formula	symmetry	method	min. optical phonon freq. at Γ (imag. as negative) [cm⁻¹]
Cu1 Hf1 Rh2	P4/mmm	optPBE-vdW	114.8